Computed values

1. CaHgI₂(112̄0) slab [No. 166], film thickness 15.4 Å: HSE06 surface energy σ 0.16 J/m^2
2. HfCrP(001) slab [No. 62], film thickness 11.2 Å: PBEsol surface energy σ 2.44 J/m^2
3. Cd5S2SeTe2 [Cm], (010) surface, 4.3 Å film: PBEsol surface energy σ 0.27 J/m^2
4. Y₃Cu₄Zn₂(110) slab [No. 12], film thickness 3.9 Å: PET-MAD-S 1.6 (machine-learned potential) surface energy σ 1.43 J/m^2
5. CsO₂Cl(100) slab [No. 63], film thickness 9.7 Å: PBEsol+D3 (remark: doubtful: it includes the strain energy of another functional's geometry) surface energy σ 0.37 J/m^2
6. Hf₂MoPtSi₂(010) slab [No. 31], film thickness 13.4 Å: r²SCAN+rVV10 surface energy σ 2.97 J/m^2
7. Mg₂AuAg(110) slab [No. 225], film thickness 6.9 Å: LDA (remark: doubtful: it includes the strain energy of another functional's geometry) surface energy σ 1.21 J/m^2
8. MgCd₄O₅(110) slab [No. 139], film thickness 6.9 Å: r²SCAN surface energy σ 0.71 J/m^2
9. AgGa2Al3 [C2/m], (010) surface, 4.3 Å film: LDA (remark: doubtful: it includes the strain energy of another functional's geometry) surface energy σ 1.11 J/m^2
10. Sr2Au [Pnnm], (001) surface, 11.2 Å film: r²SCAN surface energy σ 0.54 J/m^2
11. Y₅CN₄(112̄0) slab [No. 166], film thickness 3.4 Å: r²SCAN surface energy σ 1.72 J/m^2
12. γ-lithium iron(III) oxide(001) slab, film thickness 8.1 Å: MACE-MPA-0 (machine-learned potential) surface energy σ 0.78 J/m^2
13. Y₆In₅Ga(010) slab [No. 65], film thickness 15.6 Å: PET-OMat-S (machine-learned potential) surface energy σ 0.82 J/m^2
14. Sc3GeTe2 [Fddd], (001) surface, 6.0 Å film: r²SCAN surface energy σ 1.42 J/m^2
15. CdHg2Se3 [Cc], (010) surface, 13.0 Å film: PBEsol surface energy σ 0.26 J/m^2
16. Ni₂AgIn(101̄0) slab [No. 164], film thickness 5.8 Å: HSE06 (remark: doubtful: it includes the strain energy of another functional's geometry) surface energy σ 1.22 J/m^2
17. CaPdBi [F-43m], (110) surface, 11.8 Å film: PBEsol surface energy σ 0.77 J/m^2
18. Mn₄GaAl₅(100) slab [No. 12], film thickness 11.8 Å: r²SCAN+rVV10 surface energy σ 1.90 J/m^2
19. Ru₂Al₃(110) slab [No. 139], film thickness 4.3 Å: r²SCAN surface energy σ 2.31 J/m^2
20. SrRuRhP₂(100) slab [No. 119], film thickness 5.9 Å: HSE03 (remark: doubtful: it includes the strain energy of another functional's geometry) surface energy σ 1.52 J/m^2
21. iron(001) slab [No. 225], film thickness 6.8 Å: MEAM (force field) surface energy σ 2.35 J/m^2 [measured: Fe (phase not stated): mean surface energy 1.95 J/m² (crystal-vapor)]
22. Pb2SnS2Te [P-3m1], (11-20) surface, 4.3 Å film: PET-MAD-S 1.6 (machine-learned potential) surface energy σ 0.15 J/m^2
23. MgCN2 [R-3m], (10-10) surface, 6.6 Å film: r²SCAN surface energy σ 1.57 J/m^2
24. Ag4CuIn [Amm2], (010) surface, 5.9 Å film: r²SCAN surface energy σ 0.81 J/m^2
25. Pt₂Te(101̄1) slab [No. 194], film thickness 12.6 Å: r²SCAN surface energy σ 1.07 J/m^2
26. V₂TiO₅(001) slab [No. 63], film thickness 14.6 Å: PET-OMat-S (machine-learned potential) surface energy σ 1.12 J/m^2
27. CaSn2Te3 [P-3m1], (11-20) surface, 6.7 Å film: r²SCAN+SOC (remark: doubtful: it includes the strain energy of another functional's geometry) surface energy σ 0.50 J/m^2
28. FePt₂Ni₆(001) slab [No. 12], film thickness 21.6 Å: SevenNet-0 (machine-learned potential) surface energy σ 1.60 J/m^2
29. Ta₅Mn₄Rh(110) slab [No. 123], film thickness 8.5 Å: HSE12s (remark: doubtful: it includes the strain energy of another functional's geometry) surface energy σ 3.27 J/m^2
30. Cd₂HgS₂Se(100) slab [No. 36], film thickness 12.6 Å: vdW-DF3-opt2 (remark: doubtful: it includes the strain energy of another functional's geometry) surface energy σ 0.45 J/m^2
31. lanthanum disilicate(110) slab [No. 12], film thickness 5.7 Å: r²SCAN+D4 surface energy σ 1.08 J/m^2
32. Ru₂CuAl₃(010) slab [No. 65], film thickness 12.5 Å: LDA (remark: doubtful: it includes the strain energy of another functional's geometry) surface energy σ 2.32 J/m^2